Crystal	Symmetry	Case	Functional	Remark	Result
HfO2	Pca21	Mg on Hf's site next to Mg on Hf's site, charge -1, spin 1/2, about C1 symmetry	DD-PBE0 on HSE06 geometries	this charge is never the stable one; the electron may be partly the host's own	net spin magnetization summed over all Hf sites 0.00 electrons; net spin magnetization summed over all Mg sites 0.01 electrons; net spin magnetization summed over all O sites 0.99 electrons
zircon-type hafnium orthosilicate	-	vacancy–Ti complex ($\mathrm{Va_{Hf}}$–$\mathrm{Ti_{Hf}}$), -1 charge state, S = 1/2, symmetry close to C1	DD-PBE0 on HSE06 geometries	this charge is never the stable one	net spin magnetization summed over all Hf sites -0.01 electrons; net spin magnetization summed over all O sites 1.01 electrons; net spin magnetization summed over all Si sites -0.01 electrons; net spin magnetization summed over all Ti sites 0.00 electrons
low quartz (silicon dioxide)	-	O–Hf complex ($\mathrm{O_{i}}$–$\mathrm{Hf_{Si}}$), spin-1 center in the +2 charge state, symmetry close to C1	DD-PBE0 on HSE06 geometries	-	net spin magnetization summed over all Hf sites 0.00 electrons; net spin magnetization summed over all O sites 1.98 electrons; net spin magnetization summed over all Si sites 0.02 electrons
HfZrO4	Pc	W on Hf's site next to a vacancy of Zr, polar orthorhombic phase, Hf and Zr in alternate (001) planes, charge -1, spin 1/2, about C1 symmetry	DD-PBE0 on HSE06 geometries	this charge is never the stable one	net spin magnetization summed over all Hf sites 0.00 electrons; net spin magnetization summed over all O sites 1.02 electrons; net spin magnetization summed over all W sites 0.00 electrons; net spin magnetization summed over all Zr sites -0.02 electrons